B1 magnesium oxide, (H_i + Al_Mg) complex, charge +1, spin 1/2, about Cs symmetry, nucleus: Mg with 1 H at 1.84 Å and 6 O at 2.03 to 2.43 Å, 1.84 Å from the atom with the most spin by PBEsol on HSE06 geometries (remark: this charge is never the stable one; the isotropic part lacks core polarization) -> A_iso(²⁵Mg) -3.15 MHz, b(²⁵Mg) = (A∥ − a)/2 -0.90 MHz